DFT results

Compound & Symmetry & Theory & Result \\
\hline
SrMg6Sn2 & P4/mmm, no. 123 & r2SCAN & density 3.37 g/cm³; energy above competing phases 49 meV/atom; cohesive energy 2.33 eV/atom; states at Fermi level 0.30 per eV per atom \\
GaGeSe & R-3m, no. 166 & HSEsol & volume 24.1 Å³/atom \\